DFT results

| compound | symmetry | theory | magnitude of the Gd spin magnetic moment with spin-orbit coupling [Bohr magnetons] |
|---|---|---|---|
| GdHI2 | P63/mmc | r2SCAN+rVV10 | 6.86 |